Computed values

- In3P2Sb (space group I-4m2): PET-OMat-S (machine-learned potential) wavenumber of the lowest-lying optical phonon at the Brillouin zone centre (negative if imaginary) 44.60 cm^-1, κ_l,avg (300 K) 10.85 W/m-K, phonon thermal conductivity κ_ph in the plane normal to c at room temperature 12.25 W/m-K, Tr(κ_L)/3 at room temperature with zero isotopic mass variance 10.90 W/m-K
- ordered CGe₀.₅Si₄.₅ (space group P3m1): PET-MAD-S 1.6 (machine-learned potential) wavenumber of the lowest-lying optical phonon at the Brillouin zone centre (negative if imaginary) 70.02 cm^-1